Computed values

Q: What does LAK on r²SCAN geometries give for a Ga atom (bonded to 4 O; to 5 O without the defect; 2.15 Å from the defect) at interstitial H (charge -1; as a hydroxyl; nearest metals Ga at 2.2 Å, Ga at 2.2 Å, Zn at 2.4 Å, Ga at 2.9 Å and Ga at 3.1 Å) in amorphous Ga-Zn-O with Ga:Zn = 2:1 (remark: such values missed their lab check; a learned potential made the glass; metals trap two of the electrons)?
A: The ⁷¹Ga quadrupolar coupling constant C_Q is -10.1 MHz.

Task: estimate the LAK on r²SCAN geometries result for a Ga atom (neighbours O at 1.84, 1.89 and 1.92 Å; H at 1.52 Å; nearest metal Zn at 2.87 Å; 1.52 Å from the defect) at an O vacancy holding two H (charge 0; as two H on metals; the missing O was bonded to 3 Ga; nearest metals Ga at 1.9 Å, Ga at 2.1 Å, Ga at 2.6 Å, Ga at 3.0 Å and Ga at 3.4 Å) in amorphous Ga-Zn-O with Ga:Zn = 5:1 (remark: such values missed their lab check; a learned potential made the glass).
Answer: ⁷¹Ga quadrupolar coupling constant C_Q -28.7 MHz and η (EFG) 0.52

Task: estimate the DFT (r2SCAN) result for a Ga atom (bonded to 4 O; 2.54 Å from the defect) at interstitial H (charge -1; as a hydroxyl; nearest metals Ga at 2.5 Å, Ga at 2.6 Å, In at 2.8 Å, Ga at 2.8 Å and Ga at 3.6 Å) in amorphous mixed oxide of indium, gallium and zinc in the atomic proportions 1:4:1 (remark: such values missed their lab check; a learned potential made the glass; metals trap two of the electrons, and in HSE06 such forms are almost never as stable as charge +1).
Answer: ⁷¹Ga quadrupolar coupling constant C_Q -20.1 MHz and η (EFG) 0.66

Q: What does r²SCAN with semicore states give for a Ga atom (bonded to 4 O at 1.84 to 1.87 Å) in amorphous In-Ga-O with In:Ga = 1:5 (quenched sample no. 6, free of defects) (remark: such values missed their lab check; a learned potential made the glass)?
A: The ⁷¹Ga quadrupolar coupling constant C_Q is -18.8 MHz.